DFT results

Rh4AgIn5 (No. 123)
functional: r2SCAN
maximum ρλ over the transport axes: 17.6 ×10⁻¹⁶ Ω m²